DFT results

Sr2Pd2Ga [Fdd2] was studied in r²SCAN, where its modulus of the palladium nuclear quadrupole coupling e²Qq/h equals 164 MHz, its position of the highest-frequency peak in the palladium NQR spectrum equals 45.6 MHz, its gallium electric field gradient (Vzz) equals -5.16 ×10²¹ V/m², its EFG asymmetry (Ga) equals 0.42, its modulus of the gallium nuclear quadrupole coupling e²Qq/h equals 21.3 MHz and its position of the highest-frequency peak in the gallium NQR spectrum equals 11.0 MHz.
La3ZnIn2 [P-3m1] was studied in r²SCAN, where its E_f equals -0.53 eV per atom.
Within r²SCAN, TiAl28 [I-43m] is found to have an orbital-resolved DOS at EF for Ti 3d (eV⁻¹ per Ti atom) of 2.02 and an orbital-resolved DOS at EF for Al 3p (eV⁻¹ per Al atom) of 0.29.
Within r²SCAN, the 99Ru Mössbauer effect in RuAuZn2 [P4/mmm] is found to have a Ru Mössbauer isomer shift with respect to ruthenium metal of -0.64 mm/s, a quadrupole coupling eQV_zz at the Ru site of 0.15 mm/s, a ruthenium electric field gradient (Vzz) of 1.91 ×10²¹ V/m² and an EFG asymmetry (Ru) of 0.00.
Ba3TiTa4O15 [Pc] was studied in r²SCAN, where its NN Ti–O separation equals 1.78 Å, its NN Ta–O separation equals 1.90 Å and its NN Ba–O separation equals 2.72 Å.
Ta8Al [I4/mmm] was studied in r²SCAN, where its electronic density of states N(EF) with SO coupling equals 1.03 per eV per atom and its atomisation energy per atom including spin-orbit effects equals 7.14 eV per atom.
Ca3MgIr3 [Cmcm] was studied in r²SCAN, where its volume scaling exponent of the magnetic moment equals 1.16 and its incompressibility K equals 73.9 GPa.
CuZnP2O7 [P-1] was studied in r²SCAN, where its elastic constant C44 equals 43.2 GPa, its elastic constant C55 equals 70.0 GPa, its elastic constant C66 equals 72.1 GPa, its elastic constant C14 equals -0.3 GPa, its elastic constant C15 equals 36.1 GPa and its elastic constant C16 equals 0.2 GPa.